Computed values

compound  space group  case  method  remark  result
(10-15) twin GB in MoP (WC prototype)  -  -  r2SCAN + Landauer transport  this method missed its lab check on pure metals' clean boundaries; a lower structure may exist; may not be converged  specific resistance (resistance × area) 1.79 fΩ m²; ⟨R⟩, average electron reflection probability 56.7 %; ballistic Landauer conductance per unit area 0.3173 ×10¹⁵ S/m²
amorphous SiO2 film surface with an areal OH density of 4.1/nm²  -  reaction O-H* + Ru(acac)2(CO)2 → O-Ru(acac)(CO)2* + Hacac (Ru(acac)2(CO)2 = bis(acetylacetonato)dicarbonylruthenium) at a full inhibitor layer of acetic acid (bound by AcOH + OH* → C2H3O2* + H2O; 3.4 per nm²), less one molecule per cell,, 1.45 nm² periodic slab model  HSE06-D3(BJ)//r2SCAN+rVV10  not checked against measurements; one patch of a glass that a learned potential made; the slab has a lower form  transition-state energy referenced to the reactants at infinite separation 0.30 eV; ΔE‡ (from the adsorbed state) 1.37 eV; shift of the transition-state energy by the inhibitor, inhibited less uninhibited surface, each at its best site 0.70 eV; reaction energy to the adsorbed products, relative to the separated reactants -0.36 eV; energy of the separated products relative to the separated reactants 0.45 eV
As on Ga's site with added H near the interface of Al2O3 on As-terminated In0.5Ga0.5As(001)  -  8.3 Å deep in In0.5Ga0.5As, interface 1, top As-terminated In0.5Ga0.5As(001)/Al2O3 interface  DFT-HSE06  one site in one model; the passivant doesn't stay bonded at the defect; not checked against measurements  energy required to remove the H atom to a free neutral atom at fixed defect charge +1 2.11 eV; binding energy of H in the p-type limit (EF at the In0.5Ga0.5As VBM, free-atom reference, positive if bound) 1.90 eV; binding energy relative to an isolated H atom with the Fermi level at midgap of In0.5Ga0.5As (positive = bound) 2.11 eV; binding energy relative to an isolated H atom with the Fermi level at the conduction band minimum of In0.5Ga0.5As (positive = bound) 2.03 eV
PF* dissociation to F* and P* on the Al/Rh-terminated RhAl(110) surface  -  -  r2SCAN+rVV10//rev-vdW-DF2  not checked against measurements  ΔE of reaction with adsorbates at infinite separation -0.20 eV
orthorhombic Ta3N5  -  Ru_{i} center  DD-RSH-CAM  a lower state may be missing; less sure for a partly filled d or f shell; this method missed its lab check  trap level Et − Ev (4+/2+) 0.52 eV; trap depth Ec − Et (4+/2+) 1.78 eV; trap level Et − Ev (2+/+) 1.30 eV; trap depth Ec − Et (2+/+) 1.00 eV; trap level Et − Ev (+/0) 2.14 eV; donor ionization energy (+/0) 0.16 eV
tetragonal P4mm BaTiO3(001) ferroelectric capacitor with Cr(001) electrodes under short-circuit boundary conditions  -  monodomain ferroelectric of 17 cation planes with TiO2 terminations, bcc chromium epitaxially strained to it, atomically sharp interfaces  PBEsol on r2SCAN+rVV10 geometries  the same calculation in HSE06 missed its lab check; sensitive to spin; carriers spilled into the film in r2SCAN+rVV10, so barriers and fields reflect a pinned band edge, not the interface  n-type Schottky barrier with polarisation pointing away from the interface 0.43 eV; n-type SBH (polarization into the interface) -0.15 eV; Schottky barrier for holes ΦBp (P away from the contact) 1.38 eV; hole barrier height for polarization directed toward the interface 1.96 eV
gas-phase reaction TiCl3(NH2) → TiCl3 + NH2  -  -  ωB97M(2)//PBE0-D3(BJ)  not checked against measurements  enthalpy of bond dissociation at 298 K 335.9 kJ/mol
amorphous InGaZnO4 quenched at 3 K/ps  -  O atom (bonded to 1 In and 2 Ga; 2.77 Å from the defect) at an O vacancy (charge 0; the missing O was bonded to 2 In and 1 Ga; nearest metals Ga at 1.6 Å, In at 1.8 Å, In at 2.4 Å, Ga at 3.3 Å and Zn at 3.4 Å)  LAK on r2SCAN geometries  such values missed their lab check; a learned potential made the glass  ¹⁷O quadrupole coupling C_Q (eQV_zz/h) 4.55 MHz
gaseous H2CN  -  name: methaniminyl radical  ωB97M-V without VV10//ωB97X-D3(BJ)  not checked against measurements  static isotropic electronic polarizability α_iso 3.04 Å^3
two-atom system of uncharged Na and La in free space  -  head-on impact, CM-frame energies, lowest electronic state obtained  scalar-relativistic LDA  not checked against measurements  internuclear separation at closest approach for E = 1000 eV 0.522 Å; internuclear separation at closest approach for E = 3000 eV 0.3513 Å
planar-constrained hexagonal h-Al0.75Sc0.25N with 8.33% of the cations replaced by Ga  -  wz (0001) in-plane lattice, ε∥ = +2%, 1 SQS, Al32Sc12Ga4N48  HSE06 on r2SCAN+rVV10 geometries  not checked against measurements  relative energy with respect to the wurtzite film 181.6 meV per formula unit
gaseous Rh(MeCp)2  -  name: bis(methylcyclopentadienyl)rhodium  ωB97M-V//ωB97X-D3(BJ)  -  lowest-energy spin multiplicity 2
rutile SnO2  P42/mnm, tetragonal  O_{i} center, ground-state configuration in each charge state  DFT-r2SCAN  the supercell may bias an open shell's anisotropy; not checked against measurements  algebraically smallest eigenvalue of Pij, the elastic dipole tensor, in the +1 charge state with EF at the valence-band edge (positive if the crystal expands) -3.0 eV; intermediate principal component of the defect elastic dipole in charge state +1, Fermi energy at the valence-band maximum, positive for a defect that expands the host 13.8 eV; P1 in the +1 charge state for EF = Ev (elastic dipole principal values ordered P1 ≥ P2 ≥ P3, positive for dilatation of the crystal) 22.9 eV
cyclo[CH2CH2CH2CHCH2CH2CHCH] adsorbed on Al/Ir-terminated IrAl(110)  -  -  RPBE//rev-vdW-DF2  the same calculation in rev-vdW-DF2 missed its lab check  reaction energy of formation from gaseous CH4 and gaseous H2 9.13 eV
two-atom system of uncharged Be and V in free space  -  most stable electronic state found, E = 0 for the dissociated atoms  scalar-relativistic MP2  not checked against measurements  interatomic potential at 0.3 Å 886.4 eV; interatomic potential at 0.35 Å 607.5 eV; interatomic potential at 0.4 Å 432.3 eV; interatomic potential at 0.45 Å 318.4 eV; interatomic potential at 0.5 Å 241.2 eV; interatomic potential at 0.6 Å 144.4 eV
C2H2 on a Si(100)-(2×1) slab whose dimer atoms each carry one H  -  adsorbed without dissociation, 0.85/nm²  r2SCAN+rVV10  at best metastable, as a reacted form is lower in r2SCAN+rVV10  closest nonbonded contact between adsorbate C and surface H 2.98 Å; largest-magnitude change in C-H bond length on adsorption (signed) 0.001 Å; largest Δd(C-C) on adsorption 0.000 Å
Me-amd* + SiH* formation from SiHN(C(CH3)(NCH3))(CH3)* on (111)-oriented, Ni/Si-terminated NiSi  -  Me-amd: N,N'-dimethylacetamidinate  harmonic transition-state theory on rev-vdW-DF2  this method missed its lab check on barriers; the surface itself rearranges; the saddle has no imaginary mode on a rigid slab  lg(k_fwd/s⁻¹) at 200 °C 11.1; lg(k_fwd/s⁻¹) at 300 °C 11.6; lg(k_fwd/s⁻¹) at 400 °C 12.0
oxidation of the Ge–Si bond in the SiGe cluster model Ge(SiH3)3-SiH3 by HO2⁻ in water  -  with 3 extra water molecules treated explicitly, 1 mol L⁻¹ etchant, oxidation via a multistep mechanism  r2SCAN-D4/SMD//B3LYP-D4  this method missed its lab check; the change with temperature is unreliable; the vibrations don't confirm a saddle; a lower path may exist; ωB97M-V's barriers for Ge and SiGe are far above those from measured etch rates  log10 of the Eyring rate constant per bond (s⁻¹) at 80 °C and 1 M etchant 6.3
clean Si(001)-(2×1) surface  -  reaction SiH3Cl(g) → SiH2Cl* + H* (dissociative adsorption) at the two atoms of one dimer (bare Ge and bare Ge), 2.36 nm² simulation cell  rev-vdW-DF2//r2SCAN+rVV10  r2SCAN+rVV10 missed its lab check on barriers  transition-state energy relative to the adsorbed state 0.62 eV; apparent barrier referenced to separated reactants 0.19 eV; activation energy of the reverse reaction 1.61 eV; Ea,overall (largest energy increase from any state to a later one) 0.62 eV
step in which adsorbed C2H4 and adsorbed O react to give adsorbed CH2CH and adsorbed OH on Ir(211)  -  -  RPBE//rev-vdW-DF2  -  energy barrier measured from the isolated adsorbed reactants 1.75 eV
a regular Ge-Ge bond near the interface of nitrided GeO2 on Ge(001)  -  1.1 Å into the Ge from interface 2, total charge 0, reaction: among the atoms of Ge-Ge + H2O, a step that breaks Ge-Ge and O-H and forms Ge-H and Ge-H  RPBE  one path at one site in one model; not checked against measurements  EIS − E(site⁰) − E(H2O, gas) 0.72 eV; EFS − E(site⁰) − E(H2O, gas) 1.69 eV
gas-phase dissociative electron attachment e⁻ + IrMe3 → IrMe2 + CH3⁻  -  -  ωB97M-V//ωB97X-D3(BJ)  not checked against measurements  thermodynamic threshold energy at 0 K 2.54 eV
gas-phase reaction MoO2I → MoOI + O  -  -  a collision-limit estimate on PBE0-D3(BJ) with Lindemann falloff  not checked against measurements  log₁₀ kub (s⁻¹), upper bound at T = 300 °C and p(N2) = 100 Pa -39.2
gas-phase dissociation W(NtBu)(NMe2) → W(NMe2) + NtBu  -  -  r2SCAN-D4//ωB97X-D3(BJ)  not checked against measurements; a ground state's spin is unsure  bond dissociation energy (BDE) at 0 K 5.54 eV